At the PBE level, rock-salt LuS shows an electronic DOS in a window of about ±0.2 eV centered on the Fermi energy of 0.423 states/eV per atom and an average Fermi velocity of 9.250 10⁵ m/s. According to PBE, the Ti-Al compound TiAl (R3̄m, no. 166) has an electronic DOS in a window of about ±0.2 eV centered on the Fermi energy of 1.117 states/eV per atom. At the PBE+SOC level, ordered Hf₀.₅Zr₀.₅WMo (Imm2, no. 44) (+0.75% (001) biaxial strain) shows an electronic DOS in a window of about ±0.2 eV centered on the Fermi energy of 0.502 states/eV per atom. According to PBEsol, ordered PtSi₀.₂₅Ge₀.₇₅ (Pm, no. 6) (lattice parameters set to Ni₄SiGe₃ values) has an electronic DOS in a window of about ±0.2 eV centered on the Fermi energy of 0.194 states/eV per atom. According to LAK, the Co-Ni-Cu-Ag compound Co₃NiCu₃Ag (P6̄m2, no. 187) has an electronic DOS in a window of about ±0.2 eV centered on the Fermi energy of 0.590 states/eV per atom, a spin polarisation of the electronic states near the Fermi level of -54.79 % and a maximum site-projected spin moment of 2.033 μB. According to PBEsol, MnSn2 (I4/mcm) (-2.25% biaxial strain in the (100) plane, other dimensions held) has an electronic DOS in a window of about ±0.2 eV centered on the Fermi energy of 0.555 states/eV per atom, a spin polarisation of the electronic states near the Fermi level of -33.25 %, a maximum site-projected spin moment of 2.044 μB and a ⟨σ_∥⟩ (tension positive) of -6.456 GPa. As measured, unstrained MnSn2 (I4/mcm) has an ordered moment of 2.33 μB (for Mn). At the SCAN level, Nb₃WC₂ (niobium tungsten carbide) (Cm, no. 8) (under uniaxial strain of +0.5% in the [001] direction) shows an electronic DOS in a window of about ±0.2 eV centered on the Fermi energy of 0.394 states/eV per atom. At the LDA level, Ga₄C (gallium carbide) (P4̄3m, no. 215) (external pressure of 4 GPa) shows an electronic DOS in a window of about ±0.2 eV centered on the Fermi energy of 0.311 states/eV per atom. According to LDA, TiIn2 (I4/mmm) (remark: doubtful) has an electronic DOS in a window of about ±0.2 eV centered on the Fermi energy of 0.505 states/eV per atom. According to PBEsol, SrHfNi4Si4 (C2/m) (+3% biaxial strain in the (010) plane, other dimensions held) has an electronic DOS in a window of about ±0.2 eV centered on the Fermi energy of 0.678 states/eV per atom and a ⟨σ_∥⟩ (tension positive) of 8.753 GPa. According to PBEsol, PdNiSi₂ (palladium nickel silicide) (Pmc2₁, no. 26) (under uniaxial strain of -1% in the [001] direction) has an electronic DOS in a window of about ±0.2 eV centered on the Fermi energy of 0.270 states/eV per atom and an axial stress under uniaxial loading (tensile positive) of -2.196 GPa. At the PBE level, LuMnNi4In2 (R-3m) (+0.8% biaxial strain in the (0001) plane) shows an electronic DOS in a window of about ±0.2 eV centered on the Fermi energy of 0.601 states/eV per atom, a spin polarisation of the electronic states near the Fermi level of -22.48 %, a maximum site-projected spin moment of 3.636 μB, a strain energy of 1.341 meV/atom and a ⟨σ_∥⟩ (tension positive) of 1.751 GPa. At the PBEsol level, GaSbP₂ (P3m1, no. 156) shows an electronic DOS in a window of about ±0.2 eV centered on the Fermi energy of 0.362 states/eV per atom. At the PBEsol level, the Co-Ag-Cu compound CoAgCu₄ (R3̄m, no. 166) shows an electronic DOS in a window of about ±0.2 eV centered on the Fermi energy of 0.953 states/eV per atom, a spin polarisation of the electronic states near the Fermi level of -63.98 % and a maximum site-projected spin moment of 1.467 μB. According to r2SCAN, GaSb (gallium antimonide) (Pm3̄m, no. 221) (lattice parameters set to InSb values) has an electronic DOS in a window of about ±0.2 eV centered on the Fermi energy of 0.569 states/eV per atom. At the rSCAN level, Ta3TiC4 (Pm-3m) shows an electronic DOS in a window of about ±0.2 eV centered on the Fermi energy of 0.287 states/eV per atom.